DFT results

crystal, case, method, remark, "TS enthalpy at 298 K relative to separated reactants (singlet pathway, step 1 of 2) [kJ mol⁻¹]"
gas-phase silylation Ir(acac)(CO)2 + SiHCl3 → Ir(SiCl3)(CO)2 + Hacac, "Hacac: acetylacetone (enol), acac: acetylacetonate", PW6B95-D3(BJ)//ωB97X-D3(BJ), not checked against measurements, 58.3